Calculations on CrMoO₄Cl in C2/m, #12 with r2SCAN+U yield a ΔEf of -1.93 eV atom⁻¹. With DFT (r2SCAN), we obtain for Sc4MgIn5 in P4/mmm a ΔEf of -0.46 eV atom⁻¹.